We ran DFT-r2SCAN on orthorhombic cesium tantalate (CsTaO₃) (space group Cmmm) and found that its formation energy from the elements is -2.68 eV per atom. When hexagonal MgAl₂B₆ (magnesium aluminum boride) (space group P6/mmm) is calculated with TM, the formation energy from the elements is -0.15 eV per atom. We ran DFT-PBEsol on tetragonal CsAcF₄ (cesium actinium fluoride) (space group P4/mmm) and found that its formation energy from the elements is -3.74 eV per atom. We ran PET-OMat-S (machine-learned potential) on cubic Si₃As₄ (space group Fd-3m) and found that its formation energy from the elements is 0.15 eV per atom. When rhombohedral Cu₂Si (copper silicide) (space group R-3m) is calculated with DFT-PBEsol, the formation energy from the elements is -0.01 eV per atom. We ran SevenNet-0 (machine-learned potential) on monoclinic Ba₂Bi₂O₂S₃ (space group C2/m) and found that its formation energy from the elements is -1.52 eV per atom. We ran DFT-PBEsol on tetragonal Ta-Ag-Al compound Ta₂AgAl₅ (space group P4/mmm) and found that its formation energy from the elements is -0.10 eV per atom. When rhombohedral Ga₆ScAlO₁₂ (gallium scandium aluminum oxide) (space group R-3) is calculated with BEEF-vdW, the formation energy from the elements is -2.14 eV per atom. When rhombohedral InAl₃AsBi₃ (space group R3m) is calculated with DFT-r2SCAN, the formation energy from the elements is -0.10 eV per atom. We ran optB86b-vdW on tetragonal Sc-Zr-Al compound ScZrAl (space group P4/nmm) and found that its formation energy from the elements is -0.32 eV per atom. When cubic Sr₆HfO₈ (strontium hafnium oxide) (space group Fm-3m) is calculated with DFT-PBEsol, the formation energy from the elements is -3.00 eV per atom. When tetragonal ordered In₀.₂₅Ga₀.₂₅Al₀.₅P (space group P-4m2) is calculated with DFT-r2SCAN, the formation energy from the elements is -0.58 eV per atom. When trigonal V₆Sn₂O (vanadium tin oxide) (space group P-3m1) is calculated with DFT-r2SCAN, the formation energy from the elements is -0.56 eV per atom. We ran TPSS on Ba4Te3O (space group Pm-3m) (remark: doubtful: it includes the strain energy of another functional's geometry) and found that its formation energy from the elements is -1.77 eV per atom. When orthorhombic Sr₃AsBi (space group Pmmn) is calculated with TPSS (remark: doubtful: it includes the strain energy of another functional's geometry), the formation energy from the elements is -1.09 eV per atom. We ran DFT (LDA) on tetragonal Sc-Ni-Al compound ScNi₂Al (space group P4/mmm) (remark: doubtful: it includes the strain energy of another functional's geometry) and found that its formation energy from the elements is -0.56 eV per atom. When tetragonal Hf₂TaCN₂ (space group I4/mmm) is calculated with DFT-PBEsol, the formation energy from the elements is -1.46 eV per atom. We ran DFT-r2SCAN on CaLaRhPt (space group Amm2) and found that its formation energy from the elements is -0.87 eV per atom. When trigonal NbTiS₃Te (space group P3m1) is calculated with HSE06+D3(BJ), the formation energy from the elements is -1.17 eV per atom. When rhombohedral Rb₃LaBr₆ (rubidium lanthanum bromide) (space group R-3) is calculated with DFT-PBEsol, the formation energy from the elements is -1.99 eV per atom. We ran r²SCAN+D3(BJ) on rhombohedral Al-Zn compound AlZn₃ (space group R-3m) and found that its formation energy from the elements is 0.04 eV per atom. We ran PBEsol+D3 on SrBe2As2 (space group I4/mmm) (remark: doubtful: it includes the strain energy of another functional's geometry) and found that its formation energy from the elements is -0.62 eV per atom. We ran optPBE-vdW on CaLaZnCu (space group P3m1) and found that its formation energy from the elements is -0.16 eV per atom. When Sc2RuZn2 (space group I4/mmm) is calculated with optB88-vdW (remark: doubtful: it includes the strain energy of another functional's geometry), the formation energy from the elements is -0.47 eV per atom. When tetragonal Y₄Ge₂N (space group I4/mmm) is calculated with DFT-PBEsol, the formation energy from the elements is -1.08 eV per atom. When cubic Ca₂ScRuO₆ (calcium scandium ruthenium oxide) (space group Fm-3m) is calculated with DFT-r2SCAN (remark: not the ground state), the formation energy from the elements is -2.65 eV per atom. When rhombohedral BaNi₂Si (barium nickel silicide) (space group R-3m) is calculated with MACE-MPA-0 (machine-learned potential), the formation energy from the elements is -0.43 eV per atom. When orthorhombic Ta₂Ti₂CN (space group Imm2) is calculated with BEEF-vdW (remark: doubtful: it includes the strain energy of another functional's geometry), the formation energy from the elements is -0.77 eV per atom. When tetragonal PtGeSi (space group P4/nmm) is calculated with DFT-HSE06 (remark: doubtful: it includes the strain energy of another functional's geometry), the formation energy from the elements is -0.44 eV per atom. We ran DFT-PBEsol on orthorhombic SnPbSi₂O₈ (space group Cmm2) and found that its formation energy from the elements is -1.90 eV per atom. We ran MACE-MPA-0 (machine-learned potential) on hexagonal Zr₃ZnPtNiAl₃ (space group P-6) and found that its formation energy from the elements is -0.71 eV per atom. When triclinic Zn₂Cd₃HgO₆ (zinc cadmium mercury oxide) (space group P1) is calculated with DFT-r2SCAN, the formation energy from the elements is -1.15 eV per atom.